Simulation summary

gaseous TeS2, name: tellurium disulfide
functional: ωB97M-V//ωB97X-D3(BJ)
S 3p share of the extra electron's orbital in the relaxed anion: 60 %
Te 5p share of the extra electron's orbital in the relaxed anion: 38 %
root-mean-square radius of the extra electron's orbital in the relaxed anion: 2.1 Å

gaseous SF3Br, name: bromotrifluorosulfur
functional: ωB97M-V//ωB97X-D3(BJ)
S 3p share of the extra electron's orbital in the relaxed anion: 58 %
Br 4p share of the extra electron's orbital in the relaxed anion: 22 %
F 2p share of the extra electron's orbital in the relaxed anion: 17 %
root-mean-square radius of the extra electron's orbital in the relaxed anion: 1.8 Å